Calculated properties

Formula & Space group & System & Theory & Remark & Result & experimental value \\
\hline
La$_2$Th & R$\bar{3}$m, #166 & spin polarisation off & r2SCAN+rVV10 & - & shear modulus 12.8 GPa; Young's modulus 34.2 GPa & - \\
ZnBe2SeS2 & Cmc21 & P on S's site & the study of a defect (r2SCAN+rVV10, along one configuration coordinate) & - & room-temperature width of the acceptor's emission band 0.39 eV; defect's Huang-Rhys factor 8.1 & - \\
BaAg$_2$SiSe$_2$S$_2$ & C2, #5 & - & DD-r2SCANH with spin-orbit coupling & - & excess of the least direct gap over the band gap by DD-r2SCANH 0.22 eV & - \\
tetragonal Na2CeHgF8 (sodium cerium mercury fluoride) & No. 129 & - & DFT-r2SCAN & - & shear modulus 23.5 GPa; Young's modulus 62.6 GPa & - \\
Y2Th3N6 & C2/m & - & DFT-r2SCAN & - & density 8.10 g/cm³; energy above competing phases 205 meV/atom; cohesive energy 6.66 eV/atom & - \\
In$_2$GaAlAs$_4$ & I$\bar{4}$, #82 & - & r2SCAN+rVV10 & - & density 5.16 g/cm³; cohesive energy 3.48 eV/atom & - \\
Sc2TeS & R3m & - & r2SCAN+rVV10 & - & density 4.96 g/cm³; energy above competing phases 41 meV/atom; cohesive energy 5.26 eV/atom; states at Fermi level 0.12 per eV per atom & - \\
K2AlF5 & Cmcm & - & DFT-r2SCAN & - & density 2.62 g/cm³; energy above competing phases 45 meV/atom; cohesive energy 4.70 eV/atom & K2AlF5 (K2AlF5-3, orthorhombic Pbcn): density = 2.97 g/cm³ (single crystal, 293 K, X-ray density, single-crystal X-ray diffraction) \\
YAl3V4O16 & R-3 & no spin & r2SCAN+rVV10 & - & energy of formation -2.83 eV per atom & - \\
Sc$_4$Mg$_{23}$ & F$\bar{4}$3m, #216 & - & DFT-r2SCAN & - & density 1.96 g/cm³; energy above competing phases 32 meV/atom; states at Fermi level 0.50 per eV per atom & - \\
Zr4Pb2C3 & R-3m & - & DFT-r2SCAN & - & volume 17.6 Å³ per atom & - \\
Sr$_3$Nd$_8$Ni$_8$Sb$_8$Te$_3$ & Imm2, #44 & - & DFT-HSE06 & 4f levels left out & theoretical least direct gap 0.54 eV; theoretical band gap with spin-orbit coupling 0.38 eV & - \\